Calculations on tetragonal LaCa3Ge8 (P-4m2) (+0.5% biaxial strain in the (100) plane) with DFT-PBE yield a DOS within ~0.4 eV of EF of 0.344 states/eV per atom, an E(ε) − E(0) of 0.298 meV/atom and a mean biaxial stress (tension positive) of 0.403 GPa.
With rev-vdW-DF2, we obtain for trigonal MoNbSe3Te (P3m1) (remark: doubtful) a DOS within ~0.4 eV of EF of 0.450 states/eV per atom, a spin polarisation near the Fermi level of -2.46 % and a maximum site-projected spin moment of 0.158 Bohr magnetons.
Calculations on Mg2Sr Laves phase with DFT-PBE yield a DOS within ~0.4 eV of EF of 0.740 states/eV per atom.
With DFT-PBE, we obtain for monoclinic NiPtSi2 (P21) (+3% biaxial strain in the (001) plane) a DOS within ~0.4 eV of EF of 0.323 states/eV per atom and a mean biaxial stress (tension positive) of 4.019 GPa.
Calculations on monoclinic ordered W0.25Mo0.75Te2 (Pm) (at 8 GPa) with PBE+D3(BJ) yield a DOS within ~0.4 eV of EF of 0.340 states/eV per atom.
With DFT-PBEsol, we obtain for Mg2Nb (Fddd) a DOS within ~0.4 eV of EF of 0.798 states/eV per atom.
With DFT-PBE, we obtain for MnPtGe (P63/mmc) (no spin) (remark: doubtful) a DOS within ~0.4 eV of EF of 1.585 states/eV per atom.
Calculations on hexagonal ReSn3S8 (P-6m2) (on the lattice of Mo3ReS8) with DFT (LDA) yield a DOS within ~0.4 eV of EF of 0.618 states/eV per atom.
Calculations on tetragonal Ti2TaBa3O9 (P4/mmm) (at 6 GPa) with DFT-PBE yield a DOS within ~0.4 eV of EF of 0.184 states/eV per atom.
With DFT (LDA), we obtain for Pb3C2Ge (P63mc) a DOS within ~0.4 eV of EF of 0.288 states/eV per atom.
With PBE+D3(BJ), we obtain for hexagonal MoWV2S8 (P-6m2) (+1% uniaxial strain along [1-100]) a DOS within ~0.4 eV of EF of 0.293 states/eV per atom, a spin polarisation near the Fermi level of -20.50 %, a maximum site-projected spin moment of 0.618 Bohr magnetons, an E(ε) − E(0) of 1.042 meV/atom and a uniaxial normal stress (compression negative) of 1.962 GPa.
With optB88-vdW, we obtain for hexagonal Nb5C6 (P63/mcm) (on the lattice of Nb5N6) a DOS within ~0.4 eV of EF of 0.387 states/eV per atom.
With LAK, we obtain for tetragonal PtCs3O2 (P42/mnm) (remark: doubtful) a DOS within ~0.4 eV of EF of 0.740 states/eV per atom.
With DFT-PBEsol, we obtain for monoclinic TiZr2TaO8 (C2/m) (remark: doubtful) a DOS within ~0.4 eV of EF of 0.301 states/eV per atom and a spin polarisation near the Fermi level of 62.22 %.
With DFT-PBEsol, we obtain for trigonal Ni3PtRu3Ge4 (P3m1) (-2.25% biaxial strain in the (0001) plane) a DOS within ~0.4 eV of EF of 0.709 states/eV per atom, an E(ε) − E(0) of 14.97 meV/atom and a mean biaxial stress (tension positive) of -7.421 GPa.
Calculations on rhombohedral MoNb (R-3m) with DFT (LDA) yield a DOS within ~0.4 eV of EF of 0.657 states/eV per atom and an energy difference ΔE with respect to the Cmmm ordered configuration of -9.661 meV/atom.